Simulation summary

1. BrOY (P4/nmm, No. 129): HSE calculated energy gap 5.6 eV
2. BaInSn4 (F-43m): r²SCAN calculated energy gap 0.0 eV
3. Pd$_{3}$Se$_{4}$ (C2/m, No. 12): HSE calculated energy gap 0.0 eV
4. m = 4 monophosphate tungsten bronze O$_{8}$PW$_{2}$: HSE calculated energy gap 0.0 eV
5. Al$_{2}$Ba$_{5}$S$_{8}$ (Cmce, No. 64): HSE calculated energy gap 3.6 eV
6. RbSc5Se8 (C2/m): HSE calculated energy gap 1.9 eV
7. O$_{8}$V$_{3}$Zn$_{2}$ (R$\bar{3}$m, No. 166): HSE calculated energy gap 2.6 eV
8. CrF$_{2}$FeO$_{2}$ (Pmm2, No. 25): HSE calculated energy gap 3.3 eV
9. AgVWO6 (P-31c): HSE calculated energy gap 1.5 eV
10. O$_{8}$TbTlW$_{2}$ (C2/c, No. 15): HSE (remark: 4f levels left out) calculated energy gap 4.2 eV
11. ordered KCuSe$_{0.5}$S$_{0.5}$ (Amm2, No. 38): HSE calculated energy gap 2.5 eV
12. AlN$_{2}$Y$_{3}$ (P6$_{3}$/mmc, No. 194): HSE calculated energy gap 0.0 eV